ScBiSe2Te, nanosheet, bilayer, parallel stacking, Te above subsurface Se; LDA (remark: doubtful); IP 4.14 eV
Bi2Te2S, sheet, two layers, turned 180°, Te over S; r2SCAN+D3(BJ); IP 5.42 eV
Cd2AsI, nanosheet, two monolayers in the same orientation, iodine above arsenic; HSE06@PBE (remark: doubtful); IP 4.56 eV
InTe, nanosheet, two monolayers in the same orientation, tellurium above tellurium; r²SCAN; IP 5.44 eV
PtSe2, nanosheet, two monolayers stacked with a 180° twist, selenium above deeper-lying selenium; PBE+D3(BJ) (remark: doubtful); IP 4.93 eV
MoTe2, nanosheet, two monolayers stacked with a 180° twist, tellurium above molybdenum; rev-vdW-DF2; IP 5.09 eV
HfSe2, nanosheet, two monolayers in the same orientation, selenium above selenium; PBE0@PBE; IP 6.27 eV
Ga2SeS, nanosheet; PBE+D3(BJ) (remark: doubtful); IP 5.93 eV
ZrS2, nanosheet, bilayer, one layer rotated by 180°, S directly above S; HSEsol; IP 6.96 eV
WSeTe, nanosheet; PBE+D3(BJ) (remark: doubtful); IP 5.25 eV
GeSb2Te4, nanosheet; HSEsol (remark: doubtful); IP 4.77 eV
ZrAsBr, sheet, two layers, parallel, As over Br; LDA (remark: doubtful); IP 4.99 eV